Simulation summary

HSE predicts that ordered Sn$_{0.2}$Si$_{0.8}$ (#12) has a calculated band gap of 0.66 eV.
HSE12+SOC gives Ti3MoN2 (Imma) (on the lattice of HfTi3N2) a calculated band gap of 0.00 eV.
mTASK predicts that As$_2$BrCClSr$_2$ (#8) (-1% uniaxial strain along [010]) has a calculated band gap of 2.02 eV.
HSE predicts that TaCu3 (P4/mmm) (on the lattice of FeCu3) has a calculated band gap of 0.00 eV.
WC predicts that TaW$_4$Ti intermetallic (#35) has a calculated band gap of 0.00 eV.
DFT-LDA gives S$_3$Se$_3$VW$_2$ (#8) a calculated band gap of 0.00 eV.
HSE predicts that lithium lutetium bismuth telluride (Li$_2$LuBiTe$_4$) (#10) has a calculated band gap of 1.78 eV.
DD-RSH-CAM+SOC gives Hf$_2$I$_6$O$_3$Th (#8) a calculated band gap of 1.89 eV.